Mg₃La₃Tl₂Ga [P6̄, no. 174]
functional: PBE
formation energy: -0.42 eV per atom

Cd2InGa3S8 [C2]
functional: LDA
remark: doubtful: it includes the strain energy of another functional's geometry
formation energy: -0.70 eV per atom

CsKPbO₃ [P2₁/m, no. 11]
functional: LDA
remark: doubtful: it includes the strain energy of another functional's geometry
formation energy: -1.54 eV per atom

C40 TaSi₂ [P6₂22, no. 180]
functional: PBEsol
remark: doubtful: it includes the strain energy of another functional's geometry
formation energy: -0.57 eV per atom
experiment: formation enthalpy = -119.2 kJ/mol (298 K)

SrAgNiAs₂ [I4̄m2, no. 119]
functional: r2SCAN
remark: doubtful: it includes the strain energy of another functional's geometry
formation energy: -0.51 eV per atom

SnGeCSiO₈ [Imm2, no. 44]
functional: PBE
remark: doubtful: it includes the strain energy of another functional's geometry
formation energy: -1.48 eV per atom

wurtzite ZnS [P63mc]
functional: PET-MAD-S 1.6 (machine-learned potential)
formation energy: -1.02 eV per atom
experiment: ZnS (phase not stated): formation enthalpy = -48.5 kcal/mol (298 K)

L1₀-ordered AgAu
functional: AM05+SOC
remark: doubtful: it includes the strain energy of another functional's geometry
formation energy: -0.03 eV per atom
experiment: Ag0.5Au0.5 (alloy, Fm-3m): formation enthalpy = -0.0412 eV/atom (solid solution)

In₆Al₄As₈SbP [P1, no. 1]
functional: PET-MAD-S 1.6 (machine-learned potential)
formation energy: -0.43 eV per atom

MgSiP₂ [Pna2₁, no. 33]
functional: LDA
remark: doubtful: it includes the strain energy of another functional's geometry
formation energy: -0.41 eV per atom

InGa₅Al₄Sb₁₀ [Pm, no. 6]
functional: PET-OMAD-S (machine-learned potential)
formation energy: -0.11 eV per atom

In₂GaP₂As [P3m1, no. 156]
functional: PBEsol
formation energy: -0.21 eV per atom

LiZn₃ [P6₃/mmc, no. 194]
functional: r2SCAN+D4
remark: doubtful: it includes the strain energy of another functional's geometry
formation energy: -0.15 eV per atom

InBPAs [P3m1, no. 156]
functional: PET-MAD-S 1.6 (machine-learned potential)
formation energy: 0.03 eV per atom

PtPdGeSi [P2₁/m, no. 11]
functional: r2SCAN
remark: doubtful: it includes the strain energy of another functional's geometry
formation energy: -0.55 eV per atom

FeB-type YNi
functional: PET-OMat-S (machine-learned potential)
formation energy: -0.44 eV per atom

Zn4Si3GeN8 [P1]
functional: PET-MAD-S 1.6 (machine-learned potential)
formation energy: -0.75 eV per atom

Pb₇S₆Se [R3̄m, no. 166]
functional: PBEsol
formation energy: -0.55 eV per atom

Ta₂W₄CN₅ [Cm, no. 8]
functional: PET-OMat-S (machine-learned potential)
formation energy: -0.52 eV per atom

CoNi2Si6 [P-3m1]
functional: PBEsol
formation energy: -0.53 eV per atom

CsTlP₂S₆ [Imm2, no. 44]
functional: PET-OMat-S (machine-learned potential)
remark: doubtful: it relaxed to a cell whose proportions differ from the given one's by over 8%
formation energy: -0.54 eV per atom

HfN [P6₃/mmc, no. 194]
functional: PBEsol
remark: doubtful: it includes the strain energy of another functional's geometry
formation energy: -1.94 eV per atom
experiment: HfN (Fm-3m): formation enthalpy = -368.84 kJ/mol (298 K)

HfZrS₆ [Pm, no. 6]
functional: PBE
remark: doubtful: it includes the strain energy of another functional's geometry
formation energy: -1.25 eV per atom

Zr₆CN₅ [C2/m, no. 12]
functional: MACE-MPA-0 (machine-learned potential)
formation energy: -1.63 eV per atom

Mo₃SSe₅ [Cm, no. 8]
functional: PBE+D3(BJ)
formation energy: -0.73 eV per atom

In₂AlPAs₂ [Cm, no. 8]
functional: LAK
remark: doubtful: it includes the strain energy of another functional's geometry
formation energy: -0.47 eV per atom

Mg₂ZnO₃ [I4/mmm, no. 139]
functional: MACE-MPA-0 (machine-learned potential)
formation energy: -2.37 eV per atom

CsNiCl₃ [P6₃/mmc, no. 194]
functional: r2SCAN
remark: doubtful: it includes the strain energy of another functional's geometry
formation energy: -1.61 eV per atom

AlBP₂ [C2/m, no. 12]
functional: r2SCAN
formation energy: -0.27 eV per atom

YInAl₂O₆ [R32, no. 155]
functional: PBEsol
formation energy: -2.87 eV per atom

rhombohedral LaAlO₃ [R3̄c, no. 167]
functional: r2SCAN
formation energy: -3.62 eV per atom
experiment: formation enthalpy = -3588 kJ/mol for La2Al2O6 (298 K)

NiPdGe₂ [Pmn2₁, no. 31]
functional: PBE
formation energy: -0.34 eV per atom